Q: What does r²SCAN on r²SCAN+rVV10 geometries give for a surface N atom (bonded to 3 Al, and to Si of the adsorbate; 0.1 Å above the adsorbate-free surface's top heavy atom) beside reacted SiH3(NMe2) (split into C2H8NSi (on Al and N) and H (on Al)) on bare AlN(10-10) (coverage 1.08 per nm²) (remark: other products may be lower)?
A: The ground-state QTAIM charge of N is -2.39 e and the Bader charge on core-ionised N, counting the hole's positive charge is -1.78 e.

Q: What does r²SCAN on r²SCAN+rVV10 geometries give for an N atom (in C2H7N, which has no bond to the surface; bonded to H and 2 C; accepting an H bond from O, donating an H bond to O) of reacted Hf(NMe2)4 (split into C6H19HfN3 (with H from the slab, on Hf and O) and C2H7N (with H from the slab, with no bond to the surface)) on hydroxylated monoclinic HfO2(-111), with 2.3 terminal OH, 2.3 bridging OH and 2.3 H2O per nm² (coverage 0.76 per nm²) (remark: other products may be lower)?
A: The ground-state QTAIM charge of N is -1.17 e, the Bader charge on core-ionised N, counting the hole's positive charge is -1.19 e and the core-hole-induced increase in the adsorbate's Bader electron count (overestimates CT) is 0.17.

Task: estimate the r²SCAN on r²SCAN+rVV10 geometries result for a surface N atom (bonded to 3 H and Si; donating an H bond to F, donating an H bond to N; 0.5 Å below the adsorbate-free surface's top heavy atom) beside intact adsorbed WF6 on amorphous Si2N2O surface with NH2, OH and NH densities of 1.7, 3.4 and 3.4 nm⁻², respectively (adsorbate coverage of 0.85 per nm²) (remark: one small patch, and a learned potential made the glass; the surface is metastable, as it has a lower form; a bond of the surface opens).
Answer: ground-state QTAIM charge of N -1.60 e and Bader charge on core-ionised N, counting the hole's positive charge -1.47 e